Simulation summary

## porous organosilicate glass (SiCOH) with two methyl groups to three Si (modelled as Si27C18O45H54), one Ar atom, at one cell's lowest site, centred 2.83 Å from the nearest atom of the undisturbed glass, closest contact Ar to H 2.98 Å, at rest
r²SCAN+rVV10 results
remark: the glass is a bond-switching model
Bader effective charge of argon: 0.00 e
maximum displacement d_max of any glass atom: 0.30 angstrom
strain energy E_strain of the host glass: 0.01 eV

## amorphous Si40C44H60 (SiC:H, [H] = 42 at.%), one Ar atom, static geometry at the minimum-energy site of one simulation cell, centre 2.46 Å from the closest atom of the guest-free glass, closest contact Ar···H = 2.56 Å
r²SCAN+rVV10 results
remark: the glass is a bond-switching model
Bader effective charge of argon: -0.02 e
maximum displacement d_max of any glass atom: 0.11 angstrom
strain energy E_strain of the host glass: 0.02 eV

## OH-containing amorphous SiO2 (OH/Si molar ratio 1/6, cell composition Si36O75H6), one Ar atom, static geometry at the minimum-energy site of one simulation cell, centre 3.01 Å from the closest atom of the guest-free glass, closest contact Ar···O = 3.11 Å
r²SCAN+rVV10 results
remark: the glass is a bond-switching model
Bader effective charge of argon: 0.00 e
maximum displacement d_max of any glass atom: 0.10 angstrom
strain energy E_strain of the host glass: 0.01 eV

## SiO2 (amorphous), one Ar atom, static geometry at the minimum-energy site of one simulation cell, centre 3.05 Å from the closest atom of the guest-free glass, closest contact Ar···O = 3.10 Å
r²SCAN+rVV10 results
remark: a learned potential made the glass
Bader effective charge of argon: 0.00 e
maximum displacement d_max of any glass atom: 0.06 angstrom
strain energy E_strain of the host glass: 0.01 eV

## TiN (titanium nitride) in No. 225, Ar_i migration, resting state: Ar_N + kicked-out N, values at the highest TS for 3D diffusion, Ar coordination: 4 N + 4 Ti, off-lattice host N
r2SCAN meta-GGA results
q_Bader(Ar): -0.22 e
volume of the Ar atom's Bader basin: 11.6 Å^3

## a-BN (sp²), one Ar atom, static geometry at the minimum-energy site of one simulation cell, centre 3.17 Å from the closest atom of the guest-free glass, closest contact Ar···B = 3.17 Å
r²SCAN+rVV10 results
remark: the glass is a bond-switching model
Bader effective charge of argon: -0.01 e
maximum displacement d_max of any glass atom: 0.01 angstrom
strain energy E_strain of the host glass: 0.00 eV

## hydrogenated amorphous silicon nitride (SiN:H) with 20% H (modelled as Si44N62H26), one Ar atom, at one cell's lowest site, centred 3.26 Å from the nearest atom of the undisturbed glass, closest contact Ar to H 3.26 Å, at rest
r²SCAN+rVV10 results
remark: the glass is a bond-switching model
Bader effective charge of argon: -0.01 e
maximum displacement d_max of any glass atom: 0.01 angstrom
strain energy E_strain of the host glass: 0.00 eV

## amorphous HfO2, one Ar atom, at one cell's lowest site, centred 2.48 Å from the nearest atom of the undisturbed glass, closest contact Ar to O 2.66 Å, at rest
r²SCAN+rVV10 results
remark: a learned potential made the glass
Bader effective charge of argon: -0.02 e
maximum displacement d_max of any glass atom: 0.21 angstrom
strain energy E_strain of the host glass: 0.22 eV